Calculated properties

Task: estimate the r2SCAN with HSE06 band edges result for interstitial O in akimotoite (MgSiO3) [R-3] (remark: further charges may be stable).
Answer: E_ZPL (hole capture, initial charge -2) 4.54 eV, reorganization energy for hole capture by the q = -2 defect 1.82 eV, average phonon energy for hole capture in charge state -2 65 meV, lower-bound estimate of the Huang–Rhys parameter S for hole trapping in charge state -2 28.2, classical barrier height E_b for nonradiative h⁺ capture at q = -2 1.02 eV and photoluminescence peak energy for radiative recombination of a valence-band hole with the defect in charge state -2 2.72 eV

Q: What does r2SCAN meta-GGA give for Mn at infinite dilution in rhombohedral calcium iridium silicide CaIr3Si7 [R-3c, No. 167] (remark: it replaces Ca; with a chemical potential of -2.0 eV for the replaced atom)?
A: The enthalpy of dissolution of the solute from its elemental form is 0.09 eV.

Task: estimate the r2SCAN with HSE06 band edges result for the F_O defect in orthorhombic ordered Mg0.25Cd0.75O [Pmmm, No. 47] (atomic position 1e: 0, 0.5, 0) (remark: further charges may be stable; Its formation energy is below zero at every Fermi level, so either the crystal takes up this defect in bulk, or a competing phase that would limit it isn't listed).
Answer: charge-state transition level (+/0) under the CBM 0.00 eV

Task: estimate the DD-RSH-CAM result for the F_Se defect in tetragonal ThOSe [P4/nmm, No. 129].
Answer: charge-state transition level (+/0) referenced to the VBM 1.76 eV and charge-state transition level (+/0) under the CBM 0.01 eV

Task: estimate the DD-RSH-CAM result for the V_P defect in pseudocubic Si3P4 [P-43m, No. 215].
Answer: charge-state transition level (+/0) referenced to the VBM 0.34 eV, charge-state transition level (+/0) under the CBM 0.58 eV, charge-state transition level (0/-) referenced to the VBM 0.63 eV and charge-state transition level (0/-) under the CBM 0.29 eV

Q: What does r2SCAN with HSE06 band edges give for the V_Ga defect in trigonal ordered In0.25Ga0.75N [P3m1, No. 156] (1b: 1/3, 2/3, 0.26, μ_i fixed by equilibrium with the host's decomposition phases)?
A: The E_form (E_F at midgap) is 5.78 eV.

Q: What does HSE06 hybrid DFT give for As on Ge's site in Cs2GeCl6 [Fm-3m]?
A: The charge-state transition level (+/0) referenced to the VBM is 1.48 eV, the charge-state transition level (+/0) under the CBM is 1.98 eV, the charge-state transition level (0/-) referenced to the VBM is 2.32 eV and the charge-state transition level (0/-) under the CBM is 1.15 eV.

Q: What does r2SCAN meta-GGA give for a dilute Ti solute on Ru's site in RuO2 [P42/mnm]?
A: The solution energy referenced to the solute chemical potential at saturation is 0.55 eV and the solute relaxation volume is 0.3 Å³ per solute atom.

Task: estimate the r2SCAN meta-GGA result for orthorhombic chromium carbide Cr3C2(0 0 1) [Cmcm, No. 63] (CrC termination above Cr).
Answer: work function 4.2 eV

Q: What does r2SCAN+rVV10 with HSE06 band edges give for the Mg_Cd defect in rhombohedral ordered Mg0.2Cd0.8S [R3m, No. 160] (3a (0, 0, 0.8), allowed μ_i giving the lowest defect ΔH_f)?
A: The E_form (E_F at midgap) is 0.06 eV.

Task: estimate the r2SCAN meta-GGA result for Mg_Si-Sc_Si in 4H-SiC [P63mc, No. 186].
Answer: charge-state transition level (+/0) referenced to the VBM -0.14 eV, charge-state transition level (0/-) referenced to the VBM 0.33 eV, charge-state transition level (-/2-) referenced to the VBM 0.77 eV and charge-state transition level (2-/3-) referenced to the VBM 1.50 eV

Task: estimate the r2SCAN meta-GGA result for monoclinic V-W-Mo compound V4W4Mo3(3 1 1) [C2/m, No. 12] (V4W4Mo3 termination above V4W4Mo3).
Answer: work function 4.8 eV

Q: What does HSE06 hybrid DFT give for B_Mg-Sc_Mg in cubic magnesium oxide MgO [Fm-3m, No. 225]?
A: The charge-state transition level (2+/+) referenced to the VBM is 5.35 eV, the charge-state transition level (2+/+) under the CBM is 1.19 eV, the charge-state transition level (+/0) referenced to the VBM is 5.77 eV, the charge-state transition level (+/0) under the CBM is 0.77 eV, the charge-state transition level (0/-) referenced to the VBM is 5.86 eV and the charge-state transition level (0/-) under the CBM is 0.68 eV.

Task: estimate the r2SCAN meta-GGA result for tetragonal Co-Pd compound CoPd8(1 0 0) [I4/mmm, No. 139] (3 Pd termination above CoPd2).
Answer: E_surf 1.8 J m-2

Q: What does r2SCAN meta-GGA give for tetragonal SrAgSeF(1 0 1) [P4/nmm, No. 129] (Se termination above AgF)?
A: The occupied surface-state energy relative to the VBM is 0.86 eV and the mean in-plane tensile surface stress is 0.1 N/m.

Q: What does r2SCAN+rVV10 with HSE06 band edges give for the N_O defect in tetragonal K5AgO2S [P4/mmm, No. 123]?
A: The spectral width of the emission at T = 300 K (h⁺ capture, initial q = -1) is 0.45 eV.